Mn(N₂H₄)(SO₄) (Pccn) by DFT (r2SCAN) → formation energy from the elements -0.96 eV atom⁻¹
La2AlO4 (P63/mmc) by DFT (r2SCAN) → formation energy from the elements -3.19 eV atom⁻¹